DFT results

We ran DFT-PBE on tetragonal CoPdNi (1 1 0) [I4mm, no. 107] (d_slab = 7.3 Å) and found that its computed band gap is 0.00 eV.
We ran DFT-PBE on a (001)-oriented film of Ru2Al3 (≈7 Å thick, Al → Ni substitution at the outermost Al sites) and found that its workfunction is 4.88 eV.
When Ta_Nb (site 1 of 5) in monoclinic NbSiC2 [Pm, no. 6] (with 10% tantalum) is calculated with DFT-r2SCAN, the length of lattice vector a is 5.929 Å, the b-axis length is 3.210 Å, the length of lattice vector c is 12.62 Å, the average bond length at the dopant site (5 nearest neighbors) is 2.150 Å and the ΔV/V (per-atom volumes) is -0.062 %.
We ran rev-vdW-DF2 on tetragonal LaCu2Ge2 (1 0 0) [I4/mmm, no. 139] (d_slab = 6.4 Å) (remark: doubtful: it includes the strain energy of another functional's geometry) and found that its surface energy is 1.45 J/m².
We ran DFT-PBE on hexagonal Ti2NBr [P-6m2, no. 187] ((0001) biaxial strain ε∥ = -1%, ordered-cell indexing) and found that its near-Fermi-level density of states (DOS, window half-width ≈ 0.4 eV) is 0.585 states/eV per atom.
We ran TPSS on orthorhombic YSc2AlN4 [Cmmm, no. 65] (remark: doubtful: the gap is so narrow that the bands may be inverted) and found that its mh* (harmonic average over directions) is 0.359 m_0.
We ran DFT-r2SCAN on the (110) surface of Sn2GeSi [C2/m] (12.2 Å film, hydrogen-capped) and found that its ionisation energy is 4.90 eV.
When monoclinic ZrTiGeSi3 (1 0 0) [C2, no. 5] (d_slab = 8.7 Å) is calculated with DFT-r2SCAN, the workfunction is 4.06 eV.
We ran rVV10 on As substituting for Te (site 1 of 3) in W2SeTe3 [P3m1] (16.7% As) and found that its computed HOMO-LUMO gap is 0.000 eV.
We ran r2SCAN+rVV10 on neutral W_Mo (next to 6 S) in trigonal MoWS3Se [P3m1, no. 156] (36-atom cell, μi = μi(pure element)) (remark: doubtful: it includes the strain energy of another functional's geometry) and found that its defect formation enthalpy ΔHf is 0.25 eV.
When a (100)-oriented film of IrPtSi2 (~7 Å thick, indexed on the ordered crystal's axes) is calculated with optB88-vdW, the workfunction is 5.12 eV.
We ran optB86b-vdW on a (010)-oriented film of CoFe (t_film ≈ 8 Å, surface ∥ parent {110}_cubic, outermost Fe → Ru) and found that its net magnetization is 1.72 μ_B/atom.
We ran DFT (LDA) on tetragonal ordered In0.5Al0.5N [I-42d, no. 122] and found that its length of lattice vector a is 4.665 Å and its length of lattice vector c is 9.144 Å.
We ran MS2 on a sheet of Bi2BrCl5 (remark: doubtful) and found that its electron affinity (EA) is 4.13 eV.
In experiments on bulk AlN (wurtzite, P63mc), the band gap is 6.2 eV (300 K, direct). We ran SCAN on wurtzite AlN (10-10) (d_slab = 10.8 Å) and found that its computed Eg^dir is 3.181 eV.
We ran DFT-PBEsol on orthorhombic ordered TiSi0.5Ge0.5 [Pmmm, no. 47] and found that its near-Fermi-level density of states (DOS, window half-width ≈ 0.4 eV) is 0.633 states/eV per atom.
We ran PBEsol+D3(BJ) on rhombohedral ZnSiN2 (11-20) [R3m, no. 160] (d_slab = 9.2 Å) and found that its computed band gap is 1.12 eV.
We ran DFT-PBEsol on PbBi [P21/m] and found that its near-Fermi-level density of states (DOS, window half-width ≈ 0.2 eV) is 0.512 states/eV per atom and its average Fermi velocity is 8.690 10⁵ m/s.
We ran DFT-PBE on tetragonal AlBN2 [P-4m2, no. 115] and found that its average electronic part of the relative permittivity is 4.825, its n_avg (long-wavelength limit, mean over directions) is 2.197 and its double refraction (ne − no) is 0.005.
We ran DFT-PBE on tetragonal LiCoAs [P4/nmm, no. 129] (remark: doubtful) and found that its near-Fermi-level density of states (DOS, window half-width ≈ 0.4 eV) is 0.616 states/eV per atom.
When LuSc2N3 [P-3m1] is calculated with PET-OMAD-S (machine-learned potential), the G_VRH is 161.1 GPa, the E_VRH is 378.2 GPa, the elastic stiffness constant C11 is 414.1 GPa, the elastic stiffness constant C12 is 83.89 GPa, the elastic stiffness constant C13 is 84.35 GPa and the elastic stiffness constant C33 is 405.6 GPa.
We ran PET-OMat-S (machine-learned potential) on a neutral Sb-on-P antisite in Al5PAs3Sb [R3m] (40-atom cell, from the pure elements) and found that its defect formation enthalpy ΔHf is 1.00 eV.
Experimentally, Fe (Im-3m) has a mean surface energy of 2.1 J/m² (generally measured just below the melting point). When bcc Fe (0 0 1) (d_slab = 5.7 Å) is calculated with MEAM (force field), the surface energy is 2.51 J/m².
When a neutral Zr vacancy in rock-salt ZrC [Fm-3m] (54-atom cell) is calculated with DFT-r2SCAN, the average outward relaxation of the first-neighbor shell around the defect is 0.117 Å and the largest displacement of a host atom is 0.117 Å.